First-principles data

formula; space group; system; theory; remark; result
gaseous CoFCl2; -; name: dichlorofluorocobalt; r²SCAN-D4//ωB97X-D3(BJ); not checked against measurements; "vertical ionization energy 11.09 eV; adiabatic ionization energy (the cation is rearranged) 11.64 eV; vertical electron affinity 3.33 eV; adiabatic electron affinity 3.59 eV"
rhombohedral ZnInGaO4; R3m, no. 160; Zn-site Ce; HSE06 hybrid DFT; -; "distance from the Ce atom to its nearest neighbour, O (charge +2) 2.08 Å; displacement of the Ce atom from the lattice site (charge +2) 0.05 Å; distance from the Ce atom to its nearest neighbour, O (charge +1) 2.19 Å; displacement of the Ce atom from the lattice site (charge +1) 0.07 Å"